Calculated properties

HSE12s predicts that Ta10SiGe (C2/m) (remark: doubtful) has an energy of mixing from Ta5Ge and Ta5Si in the Cmmm structure of 0.989 meV/atom.